Relaxed structures from a DFT study of a Si vacancy near the interface of SiO2 on 4H-SiC(1-100)

They can include metastable forms and reference structures, such as a clean host or a free molecule. Learned potentials proposed many of the starting structures, and made any amorphous part.

A periodic cell (C80H4O69Si111, charge -4), relaxed in HSE06:
264
Lattice="12.3112 0 0 0 10.0772 0 -0.1149 0.7693 25.09" pbc="T T T"
C 4.617 7.194 0.149
Si 7.635 5.168 0.212
Si 4.536 5.279 0.191
C 7.774 7.073 0.202
C 1.499 7.186 0.246
H 3.049 10.037 0.184
Si 1.485 5.294 0.337
Si 10.754 5.145 0.381
C 10.752 7.038 0.374
Si 3.034 2.782 1.141
C 9.158 4.539 1.137
C 6.082 4.575 1.053
Si 3.071 7.763 1.148
Si 6.174 7.769 1.071
Si 12.301 2.646 1.181
Si 6.106 2.689 1.159
C -0.003 4.533 1.181
C 3.044 4.677 1.186
Si 9.224 7.753 1.22
Si 12.286 7.758 1.209
C 3.054 9.631 1.203
C 9.201 9.65 1.196
C 12.243 9.636 1.208
C 6.177 9.653 1.171
Si 9.193 2.693 1.25
Si 4.6 0.2 2.049
C 1.539 2.086 2.031
C 4.559 2.1 2.008
Si 1.511 0.193 2.067
Si 7.674 0.188 2.119
Si 10.732 0.181 2.13
C 7.639 2.084 2.073
C 10.751 2.076 2.076
C 6.152 7.114 2.838
Si 6.121 5.216 2.899
Si 9.188 5.21 2.945
C 3.072 7.135 2.904
C 9.214 7.104 2.946
C 12.294 7.097 2.94
Si 3.051 5.249 2.97
Si 12.29 5.198 2.975
Si 1.517 2.704 3.837
Si 4.578 2.708 3.822
C 1.521 4.593 3.843
C 4.593 4.598 3.808
C 7.65 4.59 3.806
C 10.734 4.583 3.814
Si 1.53 7.743 3.831
Si 4.614 7.746 3.803
Si 7.665 7.731 3.824
C 1.51 9.633 3.819
C 4.604 9.638 3.81
C 7.675 9.621 3.849
Si 7.663 2.703 3.853
Si 10.749 2.697 3.858
Si 10.754 7.721 3.871
C 10.743 9.611 3.86
Si 3.051 0.177 4.722
Si 6.136 0.179 4.734
C -0.02 2.068 4.7
C 3.051 2.076 4.7
C 6.119 2.076 4.693
C 9.205 2.065 4.71
Si 9.214 0.166 4.771
Si 12.286 0.17 4.755
Si 1.495 5.242 5.646
Si 4.595 5.229 5.609
Si 7.68 5.24 5.619
Si 10.742 5.22 5.628
C 1.532 7.125 5.562
C 4.607 7.122 5.57
C 7.663 7.122 5.553
C 10.751 7.102 5.603
Si 3.037 2.704 6.491
Si 6.139 2.703 6.481
Si 9.228 2.704 6.505
Si 12.267 2.704 6.495
C 3.054 4.595 6.494
C 6.129 4.59 6.467
C 9.211 4.573 6.473
C 12.27 4.573 6.484
Si 3.053 7.729 6.497
Si 6.154 7.731 6.496
C -0.025 9.618 6.496
C 3.051 9.625 6.479
C 6.139 9.626 6.486
C 9.22 9.618 6.508
Si -0.027 7.713 6.553
Si 9.219 7.713 6.557
C 4.592 2.071 7.321
C 1.497 2.07 7.354
C 7.672 2.069 7.352
C 10.754 2.086 7.37
Si 1.494 10.245 7.391
Si 4.593 10.248 7.363
Si 7.696 10.245 7.392
Si 10.758 10.232 7.465
C 0.137 7.028 8.168
C 9.063 7.033 8.174
Si 3.04 5.236 8.295
Si 6.143 5.237 8.251
Si 9.225 5.268 8.278
Si 12.256 5.266 8.292
C 3.091 7.121 8.274
C 6.132 7.12 8.259
Si 1.482 2.694 9.137
Si 4.596 2.698 9.081
Si 7.677 2.704 9.134
C 1.498 4.564 9.148
C 7.657 4.572 9.101
Si 1.465 7.711 9.118
Si 4.625 7.722 9.134
Si 7.742 7.716 9.141
C 4.6 9.608 9.121
C 7.689 9.618 9.148
Si 10.757 2.689 9.195
C 4.611 4.585 9.158
C 10.734 4.585 9.223
C 1.504 9.615 9.151
C 10.768 9.779 9.183
C 3.06 2.026 9.9
C 6.109 2.053 9.946
C 9.176 2.072 10.031
Si 3.049 10.203 9.992
Si 6.147 10.245 9.976
Si 9.269 10.234 10.029
C 0.017 2.099 10.125
Si 12.246 10.241 10.055
Si 7.666 5.229 10.834
Si 1.467 5.226 10.899
C 1.511 7.109 10.91
C 4.653 7.1 10.927
Si 4.649 5.209 10.965
Si 10.707 5.293 11.041
C 7.671 7.118 10.959
C 10.69 7.044 11.331
Si 3.029 2.682 11.586
Si 6.073 2.662 11.687
C 3.037 4.564 11.73
C 6.135 9.665 11.747
Si 9.203 2.677 11.775
C 6.202 4.535 11.844
C 9.114 4.534 11.783
Si 3.081 7.662 11.751
Si 12.247 7.731 11.814
Si 6.167 7.789 11.812
C 3.067 9.543 11.787
Si -0.001 2.752 11.91
C -0.026 4.633 11.941
Si 9.2 7.774 11.91
C -0.023 9.612 11.884
C 9.21 9.677 11.858
C 1.623 2.027 12.645
C 4.519 2.071 12.565
C 7.596 2.111 12.63
Si 1.55 10.205 12.65
Si 4.587 10.258 12.615
Si 7.649 10.326 12.65
C 10.739 2.077 12.698
Si 10.757 10.28 12.746
O 8.689 4.937 13.146
O 3.267 6.887 13.223
Si 2.984 5.296 13.424
O 0.213 7.147 13.373
Si 7.155 4.433 13.476
O 6.29 7.532 13.478
Si 0.138 5.54 13.583
O 8.872 7.598 13.581
H 10.667 2.465 13.72
O 2.143 2.471 13.942
O 7.3 2.829 13.874
H 4.616 9.828 14.031
Si 3.774 2.752 14.079
O 1.586 5.148 14.218
O 1.717 9.739 14.219
O 7.523 9.77 14.198
O 4.012 4.373 14.318
Si 7.561 8.144 14.326
O 10.812 9.86 14.369
O 6.634 5.109 14.836
O 11.422 5.181 14.817
O 4.204 2.077 15.475
Si 1.733 9.014 15.632
O 2.757 7.747 15.756
Si 11.155 9.444 15.871
O 7.562 7.885 15.951
O 0.214 8.574 16.009
Si 11.351 4.735 16.344
Si 6.098 5.161 16.333
O 11.028 3.146 16.445
O 5.057 6.405 16.454
O 9.927 8.708 16.613
O 2.276 10.099 16.742
O 11.45 0.647 16.821
Si 3.973 7.53 16.802
Si 4.199 2.844 16.881
O 5.479 3.8 16.965
O 2.953 3.851 17.111
O 10.135 5.472 17.113
O 4.62 9.024 17.075
O 0.446 4.949 17.175
O 7.41 5.278 17.238
Si 8.467 8.383 17.21
Si 11.677 2.069 17.45
O 0.919 2.435 17.719
Si 3.59 10.161 17.679
Si 1.529 3.932 17.834
O 4.185 1.577 17.91
Si 8.779 5.561 17.98
O 7.767 9.67 17.984
O 3.265 7.117 18.215
O 8.643 7.166 18.319
O 11.024 2.198 18.924
O 8.853 4.398 19.141
O 3.209 9.621 19.169
O 1.816 4.327 19.38
Si 3.35 8.046 19.533
Si 8.01 10.229 19.508
O 9.58 9.828 19.651
O 7.875 1.815 19.791
O 4.826 7.799 20.134
Si 8.54 3.288 20.306
O 11.716 8.214 20.356
Si 11.267 2.21 20.52
O 2.099 7.657 20.455
O 7.008 9.344 20.487
Si 10.676 9.412 20.759
Si 1.213 4.369 20.874
O 11.524 0.694 21.038
O 0.178 3.134 21.018
O 0.415 5.782 21.036
O 9.89 2.838 21.084
Si 0.635 7.39 21.07
Si 6.102 8.093 21.075
O 6.923 6.701 21.249
O 7.765 4.212 21.428
O 2.429 4.169 21.954
O 9.698 8.982 21.956
Si 7.795 5.674 22.174
O 9.238 6.447 22.325
O 5.464 8.365 22.518
O 0.649 7.923 22.574
Si 9.383 7.896 23.083
O 2.938 9.004 23.133
Si 2.741 4.525 23.515
Si 4.474 8.944 23.64
O 7.326 5.485 23.716
Si 1.413 8.806 23.678
O 0.755 10.309 23.694
O 4.989 10.502 23.743
O 4.094 5.43 23.755
O 7.657 0.902 23.88
O 10.494 0.873 23.912
O 1.459 5.439 23.912
O 8.004 8.226 23.904
H 10.685 5.516 24.051
O 10.656 8.11 24.053
Si 11.981 1.038 24.601
Si 6.184 1.119 24.588
Si 9.076 1.208 24.641
O 2.86 3.271 24.566
O -0.09 2.654 24.777
O 5.967 2.726 24.757
O 9.084 2.828 24.828

A periodic cell (C160H8O138Si223, charge +2), relaxed in HSE06:
529
Lattice="12.3112 10.0772 0 -12.3112 10.0772 0 -0.1149 0.7693 25.09" pbc="T T T"
Si -4.676 5.167 0.191
Si 4.536 5.276 0.191
C -4.535 7.072 0.206
C 7.776 7.069 0.23
C -7.692 7.192 0.163
C 4.622 7.189 0.178
H -9.27 10.03 0.191
H 3.048 10.02 0.189
Si -4.68 15.243 0.204
Si 4.539 15.355 0.174
Si 1.489 5.291 0.33
C 1.502 7.18 0.257
Si 1.49 15.368 0.324
C 1.499 17.258 0.258
Si -1.553 5.143 0.365
C -1.559 7.035 0.377
Si -1.555 15.22 0.372
C -1.56 17.111 0.393
Si 3.035 2.785 1.133
C -3.15 4.538 1.142
Si -9.24 7.761 1.132
Si -6.131 7.771 1.057
Si 3.069 7.757 1.144
Si 6.179 7.768 1.079
Si 6.108 12.767 1.149
Si 3.038 12.859 1.121
C -6.227 14.654 1.075
C 6.086 14.652 1.058
Si -0.008 2.648 1.177
Si -3.117 2.694 1.244
C -0.003 4.533 1.192
C 3.043 4.676 1.203
Si -3.086 7.756 1.207
Si -0.021 7.757 1.193
Si 9.227 7.754 1.229
C -9.259 9.629 1.214
C -0.067 9.636 1.21
C 3.055 9.625 1.214
C 9.202 9.648 1.21
C -6.132 9.655 1.175
C -3.109 9.653 1.197
C 6.179 9.651 1.183
Si -0.006 12.723 1.17
Si -6.205 12.769 1.155
Si -3.117 12.773 1.244
C -3.151 14.619 1.153
C -0.001 14.611 1.191
C 3.047 14.752 1.189
Si -0.021 17.835 1.197
C -0.067 19.712 1.219
C 1.537 2.084 2.047
Si -7.706 10.281 2.028
Si 1.509 10.266 2.049
Si 4.603 10.277 2.032
C -7.752 12.178 2.017
C 1.541 12.16 2.035
C 4.56 12.176 2.01
C -1.559 2.075 2.093
Si -10.803 10.271 2.052
Si -4.636 10.267 2.1
Si -1.579 10.262 2.106
Si 7.673 10.265 2.106
Si 10.733 10.261 2.112
C -4.668 12.165 2.086
C -1.558 12.158 2.088
C 7.643 12.16 2.084
Si -6.186 5.216 2.873
Si -3.12 5.209 2.921
Si 6.119 5.217 2.891
C -6.147 7.116 2.857
C 3.065 7.135 2.936
C 6.169 7.115 2.888
Si -3.123 15.287 2.932
Si 3.064 15.324 2.944
C 3.071 17.212 2.923
Si -0.021 5.198 2.958
Si 3.052 5.248 2.961
C -3.091 7.105 2.959
C -0.017 7.098 2.955
Si -0.016 15.273 2.955
C -3.085 17.182 2.991
C -0.014 17.175 2.966
Si -1.563 2.7 3.846
Si 1.52 2.702 3.825
C -4.657 4.592 3.808
C -1.575 4.585 3.828
C 4.593 4.599 3.82
Si -4.633 7.735 3.814
Si -1.554 7.73 3.843
Si 1.521 7.742 3.832
Si 7.683 7.737 3.846
Si -7.687 7.752 3.776
Si 4.614 7.75 3.796
C -10.803 9.629 3.838
C -7.705 9.64 3.81
C 1.508 9.632 3.831
C 4.604 9.638 3.816
Si -7.733 12.787 3.802
Si -4.653 12.787 3.839
Si -1.561 12.78 3.841
Si 1.528 12.776 3.81
Si 4.581 12.783 3.795
Si 7.659 12.783 3.836
C -4.657 14.677 3.825
C -1.573 14.671 3.832
C 1.528 14.667 3.837
C 4.599 14.675 3.805
Si 1.534 17.824 3.809
C 1.516 4.59 3.855
C -4.632 9.625 3.857
C -1.568 9.622 3.865
C 7.676 9.622 3.866
C 10.743 9.614 3.878
Si -1.544 17.81 3.858
Si -0.026 0.173 4.726
C -0.025 2.066 4.727
Si -9.25 10.263 4.696
Si -6.177 10.266 4.708
Si -3.1 10.264 4.74
Si -0.023 10.257 4.723
Si 3.055 10.256 4.7
Si 6.127 10.265 4.713
Si 9.205 10.263 4.737
C -9.26 12.155 4.705
C -6.192 12.159 4.697
C -3.103 12.17 4.731
C -0.018 12.16 4.709
C 3.054 12.153 4.699
C 6.119 12.156 4.696
C 9.206 12.153 4.729
Si -4.64 5.221 5.586
Si -1.57 5.219 5.601
Si 1.505 5.218 5.624
Si 4.591 5.226 5.59
C -7.69 7.121 5.564
C -4.63 7.114 5.593
C -1.559 7.111 5.617
C 1.516 7.114 5.618
C 4.61 7.122 5.588
Si -4.646 15.311 5.602
Si -1.57 15.3 5.599
Si 1.541 15.289 5.593
Si 4.609 15.301 5.572
C 1.553 17.181 5.6
C 7.704 7.124 5.651
C -1.534 17.188 5.678
Si -0.038 2.688 6.493
C -3.098 4.581 6.49
C -0.047 4.579 6.507
C 3.054 4.592 6.502
Si -9.214 7.745 6.458
Si -6.161 7.746 6.467
Si -3.096 7.743 6.491
Si -0.028 7.738 6.506
Si 3.062 7.737 6.488
Si 6.14 7.751 6.483
C -9.259 9.627 6.476
C -6.173 9.635 6.48
C -3.094 9.635 6.507
C -0.028 9.63 6.5
C 3.048 9.627 6.483
C 6.129 9.633 6.489
C 9.201 9.639 6.509
Si -9.265 12.781 6.469
Si -6.184 12.784 6.457
Si -3.1 12.799 6.5
Si -0.024 12.768 6.474
Si 3.054 12.773 6.461
Si 6.125 12.781 6.456
Si 9.212 12.767 6.5
C -6.186 14.673 6.473
C -3.097 14.713 6.512
C -0.021 14.685 6.476
C 3.07 14.665 6.484
C 6.129 14.667 6.465
Si 0.04 17.806 6.457
Si -3.069 17.857 6.548
C -0.029 19.67 6.534
Si -7.715 10.264 7.345
C -7.72 12.156 7.324
C 1.504 12.155 7.348
C 4.591 12.153 7.327
C -1.561 2.034 7.421
C 1.499 2.067 7.354
Si 10.724 10.201 7.413
Si -10.796 10.262 7.362
Si -4.635 10.27 7.367
Si -1.558 10.265 7.392
Si 1.508 10.255 7.372
Si 4.584 10.259 7.356
Si 7.655 10.272 7.373
C -4.643 12.169 7.353
C -1.553 12.175 7.387
C 7.66 12.155 7.357
C -6.162 7.117 8.237
Si -0.005 15.248 8.238
Si -6.189 15.303 8.234
Si 6.13 15.301 8.228
C 3.081 17.182 8.236
Si -3.102 5.225 8.262
Si -0.055 5.219 8.283
Si 3.049 5.216 8.285
C -3.101 7.12 8.268
C -0.039 7.114 8.291
C 3.064 7.113 8.277
C 6.162 7.12 8.253
Si 3.082 15.289 8.258
Si -3.077 15.355 8.294
C -2.94 17.321 8.428
Si 1.473 2.68 9.12
C -4.654 4.591 9.095
Si -7.675 7.737 9.133
Si -4.634 7.755 9.147
C -10.852 9.593 9.123
C -7.724 9.617 9.109
C -4.633 9.644 9.138
C 4.585 9.619 9.125
Si -7.723 12.781 9.073
Si -4.645 12.802 9.112
Si 1.488 12.761 9.11
Si 4.591 12.784 9.073
Si 7.654 12.784 9.119
C -4.641 14.705 9.094
C 1.505 14.678 9.125
Si 1.556 17.802 9.09
Si -1.565 2.705 9.184
C -1.589 4.594 9.212
C 1.479 4.573 9.151
C 4.608 4.595 9.169
Si -1.584 7.748 9.184
Si 1.509 7.741 9.156
Si 4.616 7.736 9.153
Si 7.637 7.784 9.198
C 10.685 9.388 9.196
C -1.558 9.643 9.171
C 1.495 9.631 9.154
C 7.653 9.646 9.153
Si -1.547 12.791 9.163
C -1.551 14.727 9.17
C 4.612 14.672 9.161
C -1.992 18.001 9.388
C -9.273 12.111 9.898
C 3.048 12.132 9.903
C -6.201 12.16 9.947
Si -9.263 10.218 9.992
Si 3.047 10.229 10.01
Si -6.186 10.274 9.981
Si -3.095 10.287 10.037
Si 6.098 10.279 10.004
C 9.196 12.141 10.016
C -3.107 12.184 10.002
C 6.1 12.154 9.959
C -0.041 2.045 10.089
Si -0.029 10.269 10.081
Si 9.157 10.271 10.072
C -0.016 12.183 10.087
Si -0.063 20.285 10.087
C -1.673 17.35 10.725
Si -4.674 5.241 10.837
Si -4.693 15.321 10.844
Si 1.469 5.231 10.915
C -7.662 7.12 10.911
C -4.643 7.14 10.927
C 1.504 7.125 10.931
C 4.649 7.119 10.935
C 7.643 7.147 10.948
Si 1.459 15.314 10.893
Si -1.628 15.384 10.94
C 1.456 17.202 10.853
Si 4.633 5.222 10.98
Si -1.605 5.255 11.017
C -1.614 7.152 10.989
Si 4.636 15.305 10.97
Si -9.288 12.772 11.598
Si 3.016 12.792 11.598
C 3.021 4.583 11.731
C -6.184 9.688 11.742
Si -6.255 12.76 11.703
Si 6.048 12.768 11.71
C 3.006 14.684 11.718
Si 3.087 17.789 11.725
Si -0.1 17.877 11.693
C -3.206 4.566 11.776
Si 3.089 7.702 11.776
Si -6.146 7.816 11.821
Si -0.045 7.763 11.809
C -9.259 9.57 11.76
C 3.057 9.581 11.793
C -3.1 9.71 11.823
C 6.115 9.692 11.769
C 9.193 9.713 11.845
Si -3.106 12.786 11.775
Si 9.196 12.764 11.796
C 6.192 14.637 11.842
C -3.202 14.676 11.754
Si -0.028 2.737 11.915
C -0.059 4.636 11.917
Si -3.151 7.83 11.866
Si 6.137 7.819 11.853
Si 9.103 7.861 11.867
C -0.032 9.633 11.88
Si -0.039 12.845 11.893
C -6.117 14.633 11.851
C -0.092 14.756 11.865
C -0.039 19.708 11.878
C 1.602 2.044 12.639
Si -7.733 10.279 12.628
C -7.809 12.167 12.572
C -4.711 12.216 12.613
C 1.587 12.156 12.634
C 4.488 12.196 12.585
C 7.584 12.21 12.634
C -1.59 2.087 12.714
Si -10.75 10.218 12.681
Si 1.55 10.24 12.69
Si -4.672 10.346 12.654
Si 4.564 10.304 12.657
Si 7.615 10.35 12.686
C -1.589 12.183 12.694
Si -1.563 10.305 12.786
Si 10.746 10.299 12.805
O -3.632 4.947 13.126
O -3.617 15.037 13.112
O -0.298 17.162 13.149
O 3.272 6.921 13.219
O 3.212 17.034 13.177
O -0.092 7.09 13.3
Si 2.976 5.332 13.439
O -5.945 7.52 13.445
Si 2.927 15.445 13.418
O 6.378 7.516 13.47
O -3.362 7.582 13.492
Si -5.156 14.533 13.512
Si 7.135 14.538 13.508
O -3.348 17.648 13.482
Si 0.066 5.497 13.614
Si -0.013 15.602 13.556
H -1.65 2.484 13.736
H -1.646 12.574 13.719
O 2.108 2.525 13.914
O 2.081 12.652 13.908
O -4.99 12.923 13.855
O 7.297 12.927 13.865
H -7.712 9.814 14.028
H 4.614 9.855 14.061
Si -8.562 12.853 14.111
Si 3.721 12.898 14.115
O 1.48 15.416 14.117
O 1.552 5.243 14.175
O -10.578 9.698 14.199
O -4.721 9.744 14.165
O 1.724 9.745 14.218
O 7.607 9.729 14.188
O 3.994 4.399 14.3
Si -4.674 8.118 14.325
Si 7.653 8.104 14.343
O 3.927 14.527 14.308
O 10.814 9.826 14.362
O -1.506 9.852 14.355
O -5.732 5.131 14.825
O -0.928 5.077 14.807
O -5.658 15.211 14.848
O -0.971 15.175 14.775
O -8.131 12.158 15.471
O 4.163 12.202 15.47
O 2.778 7.756 15.736
Si 1.752 9.018 15.664
O 2.807 17.816 15.733
Si 1.774 19.071 15.656
O -4.676 7.845 15.912
O 7.676 7.828 15.927
O 0.224 8.545 15.938
Si -1.14 9.428 15.886
O 0.243 18.593 15.924
Si -1.113 19.492 15.894
Si -0.994 14.762 16.348
Si -0.961 4.68 16.38
O 5.06 6.418 16.425
O -1.298 13.176 16.429
Si 6.108 15.244 16.37
Si -6.212 15.252 16.369
O -1.278 3.095 16.462
O -7.222 6.422 16.477
O -2.37 8.683 16.586
O -2.343 18.766 16.609
O -10.021 10.095 16.734
O 2.279 10.108 16.75
Si -8.317 7.533 16.839
Si 3.98 7.539 16.819
O -0.813 10.706 16.794
O 11.55 10.7 16.779
Si -8.109 12.917 16.906
Si 4.185 12.936 16.916
O -6.82 13.861 16.919
O 5.479 13.875 16.951
O 2.967 3.86 17.098
O 0.47 4.928 17.13
O -2.157 5.455 17.113
O -7.683 9.032 17.086
O 4.621 9.037 17.065
O 2.946 13.954 17.103
O 0.437 15.014 17.099
O -2.208 15.518 17.074
O -4.846 5.246 17.183
Si -3.818 8.361 17.231
Si 8.521 8.36 17.252
O -4.911 15.376 17.264
Si -0.595 2.034 17.473
Si -0.623 12.125 17.46
O 0.951 2.428 17.716
Si -8.717 10.153 17.712
Si 3.594 10.157 17.708
O 0.925 12.518 17.691
Si 1.547 3.929 17.843
Si 1.514 14.021 17.827
O -8.123 11.648 17.913
O 4.181 11.656 17.908
Si -3.51 5.529 17.995
O -4.535 9.644 17.964
O 7.787 9.64 17.971
Si -3.526 15.611 18.009
O 3.267 7.12 18.213
O 3.251 17.198 18.22
O -3.66 7.136 18.313
O -3.623 17.221 18.338
O -1.261 2.122 18.931
O -1.277 12.239 18.922
O -3.456 4.37 19.141
O -3.451 14.445 19.146
O -9.122 9.608 19.181
O 3.211 9.607 19.181
O 1.819 4.337 19.379
O 1.774 14.431 19.363
Si -4.302 10.21 19.503
Si 8.01 10.211 19.511
Si -8.982 8.033 19.56
Si 3.341 8.029 19.555
O -2.734 9.791 19.637
O 9.577 9.795 19.653
O -4.432 11.869 19.786
O 7.879 11.87 19.788
O -7.507 7.785 20.158
O 4.811 7.776 20.164
Si -3.767 13.334 20.317
Si 8.546 13.336 20.312
O -0.615 8.178 20.368
O -0.621 18.26 20.375
Si -1.032 2.174 20.533
O 2.081 7.64 20.457
O -5.31 9.321 20.467
O 7 9.322 20.473
Si -1.038 12.257 20.525
O 2.075 17.715 20.469
Si -1.643 9.389 20.754
Si -1.647 19.469 20.773
Si 1.211 4.349 20.875
Si 1.194 14.433 20.87
O 0.196 3.1 21.011
O -0.787 10.741 21.042
O 0.187 13.18 21.015
O -2.409 2.816 21.079
O 0.41 5.754 21.058
Si 0.619 7.362 21.073
Si -6.209 8.078 21.069
Si 6.105 8.075 21.077
O 11.518 10.741 21.072
O -2.415 12.885 21.087
O 0.393 15.836 21.066
Si 0.61 17.442 21.08
O -5.386 6.688 21.252
O 6.933 6.688 21.26
O -4.531 14.27 21.442
O 7.779 14.27 21.436
O 2.426 14.236 21.943
O 2.434 4.151 21.957
O -2.626 8.987 21.965
O 9.679 8.983 21.98
Si -4.516 5.656 22.165
Si -4.515 15.731 22.176
O -3.078 6.436 22.36
O -3.078 16.51 22.38
O -6.821 8.361 22.533
O 5.494 8.353 22.542
O 0.642 7.898 22.585
O 0.631 17.981 22.592
Si -2.932 7.896 23.079
O -9.371 8.979 23.145
O 2.946 8.972 23.15
Si -2.935 17.971 23.097
Si 2.745 4.509 23.503
Si 2.742 14.589 23.49
Si -7.83 8.939 23.623
Si 4.485 8.931 23.634
O -4.994 5.473 23.72
Si 1.415 8.791 23.661
O -11.539 10.305 23.716
O 0.771 10.3 23.708
O -4.997 15.551 23.732
Si 1.411 18.873 23.662
O 4.094 5.417 23.777
O -7.339 10.501 23.763
O 4.975 10.493 23.769
O 4.091 15.498 23.76
O 1.462 5.418 23.927
O -4.3 8.245 23.929
O -1.812 10.948 23.916
O 10.499 10.94 23.926
O -4.657 10.983 23.883
O 7.657 10.971 23.891
O 1.459 15.497 23.921
H -1.615 5.492 24.045
O 8.012 8.245 23.954
O -1.658 8.112 24.064
H -1.622 15.573 24.053
O -1.661 18.191 24.081
Si -0.324 1.036 24.588
O 2.861 3.265 24.583
Si -0.323 11.112 24.581
Si -6.131 11.2 24.571
Si 6.182 11.191 24.576
Si -3.234 11.287 24.62
Si 9.077 11.279 24.628
O 2.863 13.344 24.569
O -0.089 2.65 24.794
O -0.088 12.729 24.787
O -6.342 12.806 24.77
O 5.972 12.798 24.767
O -3.222 12.906 24.837
O 9.09 12.897 24.84
